{"formula": "geikielite (MgTiO3)", "sg": "R-3", "case": "-4.5% uniaxial strain along [0001]", "xc": "DD-r2SCANH", "calculated energy gap [eV]": 5.76, "experimental value": "unstrained MgTiO3 (geikielite, R-3): band gap = 3.7 eV"}
{"formula": "Ca3Ag2Zn2P4", "sg": "P-3m1, trigonal", "xc": "HISS", "remark": "doubtful", "calculated energy gap [eV]": 0.36}